Calculated properties

Formula & Space group & Theory & E$_{form}$ [eV/atom] \\
\hline
Hf6CN3 & Pm & DFT (r2SCAN) & -1.44 \\